DFT results

compound & space group & system & expt. & method & remark & result \\
\hline
Fe₃CoPt₄Ag₄ & No. 25 & at the lattice parameters of Fe₃CoPt₄Ni₄ & - & PBE & - & near-Fermi-level density of states (DOS, window half-width ≈ 0.4 eV) 0.824 states/eV per atom; spin polarisation of the electronic states near the Fermi level -58.33 %; maximum local spin moment 2.918 μ_B \\
PbSi₂S & No. 8 & 3 GPa & - & rev-vdW-DF2 & - & near-Fermi-level density of states (DOS, window half-width ≈ 0.4 eV) 0.304 states/eV per atom \\
ordered Hf₀.₂₅Ti₀.₇₅N & No. 12 & ε_biax = +2.4% in the (100) plane, all other strains zero & - & PBEsol & - & near-Fermi-level density of states (DOS, window half-width ≈ 0.4 eV) 0.417 states/eV per atom; ΔE vs. the undeformed cell 22.37 meV atom⁻¹; ⟨σ∥⟩ (tension positive) 14.59 GPa \\
Na₂IrO₃ (sodium iridate) & No. 12 & biaxially strained by -1.5% in the (001) plane & unstrained Na2IrO3 (C2/m): ordered moment 0.22 μB (for Ir, zigzag order, neutron diffraction) & PBE & - & near-Fermi-level density of states (DOS, window half-width ≈ 0.4 eV) 0.476 states/eV per atom; spin polarisation of the electronic states near the Fermi level -44.48 %; maximum local spin moment 0.614 μ_B; ΔE vs. the undeformed cell 4.001 meV atom⁻¹; ⟨σ∥⟩ (tension positive) -3.192 GPa \\
ordered SnS₀.₂₅Se₀.₂₅Te₁.₅ & No. 156 & at the lattice parameters of Mo₄SSeTe₆ & - & PBEsol & - & near-Fermi-level density of states (DOS, window half-width ≈ 0.4 eV) 0.596 states/eV per atom \\
MoCoAl₁₀ & No. 148 & - & - & WC & - & near-Fermi-level density of states (DOS, window half-width ≈ 0.4 eV) 0.483 states/eV per atom \\
CoCr₂O₄ (cobalt chromite) & No. 227 & - & - & PBE & doubtful: a missing or small moment may come from starting with too little spin, or none & near-Fermi-level density of states (DOS, window half-width ≈ 0.4 eV) 1.144 states/eV per atom \\
Ta₃AlC₂ MAX phase & - & +2% [0001] uniaxial strain, lateral dimensions fixed & - & rev-vdW-DF2 & - & near-Fermi-level density of states (DOS, window half-width ≈ 0.4 eV) 0.196 states/eV per atom \\
ordered Fe₂As₀.₅P₀.₅ & No. 99 & biaxially strained by -2.4% in the (001) plane & - & revPBE & - & near-Fermi-level density of states (DOS, window half-width ≈ 0.4 eV) 0.963 states/eV per atom; maximum local spin moment 1.731 μ_B \\
HfZrAl₃C₄ & No. 187 & - & - & PBEsol & doubtful & near-Fermi-level density of states (DOS, window half-width ≈ 0.4 eV) 0.105 states/eV per atom \\
Ag₂ZnIn₂S₅ & No. 156 & - & - & LDA & - & near-Fermi-level density of states (DOS, window half-width ≈ 0.4 eV) 0.310 states/eV per atom \\
ordered Ge₀.₇₅Si₁.₂₅C & No. 6 & 5 GPa & - & PBEsol & - & near-Fermi-level density of states (DOS, window half-width ≈ 0.4 eV) 0.178 states/eV per atom \\